Calculated properties

Crystal, Symmetry, Case, Method, Result
(100)-oriented tetragonal BaMgAg surface, "I4/mmm, No. 139", 7.1 Å thin film, HSE06, DOS within ~0.2 eV of EF 0.574 states/eV per atom
monoclinic Ga2SSe2, "Cm, No. 8", "neutral selenium monovacancy (V(Se)) (3-fold site), 30-atom supercell, elemental reference states", r²SCAN, defect formation energy 3.11 eV